{"compound": "BrI", "space_group": "Cmcm", "system": "-3% biaxial strain parallel to (001)", "method": "r2SCAN+D3(BJ)", "mean atomic volume [Å3/atom]": 36}
{"compound": "A15 CoV₃", "system": "[001] axis strained uniaxially by -1%", "method": "hybrid DFT (HSE06)", "mean atomic volume [Å3/atom]": 12}
{"compound": "Hf4SnS3Se7", "space_group": "P3m1", "system": "-1.6% uniaxial strain along [1-100]", "method": "r2SCAN+D3(BJ)", "mean atomic volume [Å3/atom]": 24}
{"compound": "gamma-MoC", "system": "+0.75% biaxial strain parallel to (0001)", "method": "SCAN", "mean atomic volume [Å3/atom]": 10}